Computed values

Within Boltzmann equation in PET-MAD, on a structure that the potential relaxed and DFT didn't, LaGeAsO6 in P312 (temperature: 300, grain: 20) is found to have an orientationally averaged κph at room temperature from the BTE with MLIP force constants of 9.31 W/m·K, a MLIP-BTE lattice thermal conductivity κL in the best-conducting direction at room temperature of 10.16 W/m·K, a lowest directional lattice thermal conductivity at room temperature from the Boltzmann transport equation with a machine-learning interatomic potential of 7.61 W/m·K, a κL,max/κL,min at room temperature (MLIP, BTE) of 1.33, an average lattice thermal conductivity without isotope scattering at room temperature from the Boltzmann transport equation with a machine-learned interatomic potential of 9.36 W/m·K and a MLIP-BTE average phonon linewidth normalized by frequency at room temperature of 1.3 %.
FeWGe in F4̄3m (temperature: 300) was studied in Boltzmann equation in PET-OMat, on a structure that the potential relaxed and DFT didn't, where its orientationally averaged κph at room temperature from the BTE with MLIP force constants equals 28.58 W/m·K, its MLIP-BTE lattice thermal conductivity κL in the best-conducting direction at room temperature equals 28.58 W/m·K, its lowest directional lattice thermal conductivity at room temperature from the Boltzmann transport equation with a machine-learning interatomic potential equals 28.58 W/m·K, its κL,max/κL,min at room temperature (MLIP, BTE) equals 1.00, its average lattice thermal conductivity without isotope scattering at room temperature from the Boltzmann transport equation with a machine-learned interatomic potential equals 29.86 W/m·K and its MLIP-BTE average phonon linewidth normalized by frequency at room temperature equals 0.5 %.
lithium tellurate in C2/m (temperature: 300) was studied in Boltzmann equation in PET-OMAD, on a structure that the potential relaxed and DFT didn't, where its orientationally averaged κph at room temperature from the BTE with MLIP force constants equals 24.06 W/m·K, its MLIP-BTE lattice thermal conductivity κL in the best-conducting direction at room temperature equals 45.72 W/m·K, its lowest directional lattice thermal conductivity at room temperature from the Boltzmann transport equation with a machine-learning interatomic potential equals 8.91 W/m·K, its κL,max/κL,min at room temperature (MLIP, BTE) equals 5.13, its average lattice thermal conductivity without isotope scattering at room temperature from the Boltzmann transport equation with a machine-learned interatomic potential equals 24.62 W/m·K and its MLIP-BTE average phonon linewidth normalized by frequency at room temperature equals 1.5 %.
Cs3AuPb4 in Pmmn (temperature: 300) was studied in Boltzmann equation in PET-MAD, on a structure that the potential relaxed and DFT didn't, where its orientationally averaged κph at room temperature from the BTE with MLIP force constants equals 0.38 W/m·K, its MLIP-BTE lattice thermal conductivity κL in the best-conducting direction at room temperature equals 0.52 W/m·K, its lowest directional lattice thermal conductivity at room temperature from the Boltzmann transport equation with a machine-learning interatomic potential equals 0.31 W/m·K, its κL,max/κL,min at room temperature (MLIP, BTE) equals 1.69, its average lattice thermal conductivity without isotope scattering at room temperature from the Boltzmann transport equation with a machine-learned interatomic potential equals 0.38 W/m·K and its MLIP-BTE average phonon linewidth normalized by frequency at room temperature equals 5.3 %.
Within Boltzmann equation in PET-MAD, on a structure that the potential relaxed and DFT didn't, In₂AgS₃Cl in Imm2 (temperature: 300) is found to have an orientationally averaged κph at room temperature from the BTE with MLIP force constants of 0.68 W/m·K, a MLIP-BTE lattice thermal conductivity κL in the best-conducting direction at room temperature of 0.74 W/m·K, a lowest directional lattice thermal conductivity at room temperature from the Boltzmann transport equation with a machine-learning interatomic potential of 0.60 W/m·K, a κL,max/κL,min at room temperature (MLIP, BTE) of 1.23, an average lattice thermal conductivity without isotope scattering at room temperature from the Boltzmann transport equation with a machine-learned interatomic potential of 0.68 W/m·K and a MLIP-BTE average phonon linewidth normalized by frequency at room temperature of 7.7 %.
HfSeS in P3m1 (temperature: 300) was studied in Boltzmann equation in PET-OMAD (on a structure that the potential relaxed and DFT didn't), where its orientationally averaged κph at room temperature from the BTE with MLIP force constants equals 7.40 W/m·K, its MLIP-BTE lattice thermal conductivity κL in the best-conducting direction at room temperature equals 10.70 W/m·K, its lowest directional lattice thermal conductivity at room temperature from the Boltzmann transport equation with a machine-learning interatomic potential equals 0.90 W/m·K, its κL,max/κL,min at room temperature (MLIP, BTE) equals 12.39, its average lattice thermal conductivity without isotope scattering at room temperature from the Boltzmann transport equation with a machine-learned interatomic potential equals 7.40 W/m·K and its MLIP-BTE average phonon linewidth normalized by frequency at room temperature equals 3.2 %.
SrAl2GeO6 in C2/m (temperature: 300) was studied in Boltzmann equation in PET-MAD, on a structure that the potential relaxed and DFT didn't, where its orientationally averaged κph at room temperature from the BTE with MLIP force constants equals 11.45 W/m·K, its MLIP-BTE lattice thermal conductivity κL in the best-conducting direction at room temperature equals 13.17 W/m·K, its lowest directional lattice thermal conductivity at room temperature from the Boltzmann transport equation with a machine-learning interatomic potential equals 8.09 W/m·K, its κL,max/κL,min at room temperature (MLIP, BTE) equals 1.63, its average lattice thermal conductivity without isotope scattering at room temperature from the Boltzmann transport equation with a machine-learned interatomic potential equals 11.61 W/m·K and its MLIP-BTE average phonon linewidth normalized by frequency at room temperature equals 1.2 %.
sodium indate in R3̄m (temperature: 300) was studied in Boltzmann equation in PET-MAD (on a structure that the potential relaxed and DFT didn't), where its orientationally averaged κph at room temperature from the BTE with MLIP force constants equals 11.00 W/m·K, its MLIP-BTE lattice thermal conductivity κL in the best-conducting direction at room temperature equals 13.90 W/m·K, its lowest directional lattice thermal conductivity at room temperature from the Boltzmann transport equation with a machine-learning interatomic potential equals 5.30 W/m·K, its κL,max/κL,min at room temperature (MLIP, BTE) equals 2.63, its average lattice thermal conductivity without isotope scattering at room temperature from the Boltzmann transport equation with a machine-learned interatomic potential equals 11.10 W/m·K and its MLIP-BTE average phonon linewidth normalized by frequency at room temperature equals 2.4 %.